Calculated properties

When InKSb3P (space group Pnma) is calculated with r2SCAN, the cell volume per atom is 33 Å^3/atom.

We ran r2SCAN+rVV10 on Bi4Sm3 (space group P4/nmm) and found that its cell volume per atom is 32 Å^3/atom.